Calculated properties

| Compound | Space group | Functional | Result |
|---|---|---|---|
| CuIrLaGe₂ | I-4m2, tetragonal | DFT-r2SCAN | lanthanum electric field gradient (Vzz) -3.91 ×10²¹ V/m²; quadrupole asymmetry parameter for lanthanum 0.00; abs(CQ) for La 19.5 MHz; maximum lanthanum nuclear quadrupole resonance (NQR) frequency 4.17 MHz; copper electric field gradient (Vzz) 2.83 ×10²¹ V/m²; quadrupole asymmetry parameter for copper 0.00 |
| TiZnMg₃₀O₃₂ | P4/mmm, tetragonal | r2SCAN+U | calculated band gap Eg 1.46 eV |
| In₃Ni₁₂Ta | P4/mmm, tetragonal | DFT-r2SCAN | tantalum electric field gradient (Vzz) 2.85 ×10²¹ V/m²; quadrupole asymmetry parameter for tantalum 0.00; abs(CQ) for Ta 219 MHz; maximum tantalum nuclear quadrupole resonance (NQR) frequency 46.9 MHz |
| Hg₃Se₂F₂ | I2₁3, cubic | DFT-r2SCAN | number of 5d electrons per mercury atom in filled states 9.9; Hg 5d-band center vs. VBM (occupied states) -5.21 eV; number of 4p electrons per selenium atom in filled states 4.6; Se 4p-band center vs. VBM (occupied states) -1.84 eV; number of 2p electrons per fluorine atom in filled states 5.8; F 2p-band center vs. VBM (occupied states) -1.48 eV |
| CuTiSc | P4/nmm, tetragonal | DFT-r2SCAN | abs(CQ) for Ti 14.9 MHz; maximum titanium nuclear quadrupole resonance (NQR) frequency 3.19 MHz; copper electric field gradient (Vzz) -3.16 ×10²¹ V/m²; quadrupole asymmetry parameter for copper 0.00; abs(CQ) for Cu 16.8 MHz; maximum copper nuclear quadrupole resonance (NQR) frequency 8.40 MHz |
| SnScLa | I4/mmm, tetragonal | DFT-r2SCAN | absorption cross section per unit volume of a small sphere in water from 400 to 700 nm 18 μm²/μm³; absorption cross section per unit volume of a small sphere in water from 700 to 1350 nm 4.5 μm²/μm³ |
| Ca8Sb5P | I-4 | r2SCAN+rVV10 | shortest Ca–P bond length 2.96 Å; shortest Ca–Sb bond length 3.12 Å |
| HfTl₂Cl₆ | Fm-3m, cubic | r2SCAN+rVV10 | shortest Hf–Cl bond length 2.44 Å; shortest Tl–Cl bond length 3.50 Å |
| CuSr₂Ge₂ | C2/m, monoclinic | DFT-r2SCAN | Drude plasma energy ħΩ_p 2.45 eV; RMS Fermi velocity 3.38 ×10⁵ m/s; electrical resistivity times electron MFP 30.3 ×10⁻¹⁶ Ω m²; smallest principal plasma frequency 1.58 eV; plasma frequency along the direction where it is highest 3.32 eV; product of resistivity and electron mean free path along the most favourable axis 19.4 ×10⁻¹⁶ Ω m² |
| C₁₅H₁₄N₂O₂S | P-1, triclinic | r2SCAN+rVV10 | number of 2p electrons per carbon atom in filled states 2.7; C 2p-band center vs. VBM (occupied states) -5.18 eV; number of 1s electrons per hydrogen atom in filled states 0.7; H 1s-band center vs. VBM (occupied states) -6.18 eV; number of 2p electrons per oxygen atom in filled states 4.4; O 2p-band center vs. VBM (occupied states) -4.37 eV |
| CuTi₄Zr | P4/mmm, tetragonal | DFT-r2SCAN | ΔHf 0.00 eV atom⁻¹ |
| CdK₂Br₃Cl | Immm, orthorhombic | r2SCAN+rVV10 | me* (DOS) 0.49 mₑ; CB effective density of states at 300 K 8.6e+18 per cm³; energy separation to the next conduction band 2.03 eV; mh* 2.1 mₑ; hole density-of-states effective mass 6.3 mₑ; 300 K effective density of valence-band states NV 4e+20 per cm³ |
| RbGa3Cl8 | C2/m | DFT-HSE06 | calculated minimum direct band gap 5.19 eV; calculated band gap with SOC 5.06 eV |
| In₂Sr₂BaO₆ | I4mm, tetragonal | DFT-r2SCAN | density 5.96 g/cc |
| Zr2I3Cl3 | P-62m | r2SCAN+rVV10 shifted to the HSE06 gap | refractive index in the long-wavelength limit 2.75; electronic contribution to the dielectric constant 7.59; birefringence in the long-wavelength limit 1.654; double refraction for 589 nm light 1.371; E_onset (direct absorption, α = 1/μm) 1.16 eV; calculated blueshift of the absorption onset from the bandgap 0.28 eV |
| Pd₃MgLi₂O₈ | R-3m, rhombohedral | DFT-r2SCAN | in-plane electron effective mass m*ab 1.7 mₑ; electron effective mass along the c axis 1.3 mₑ |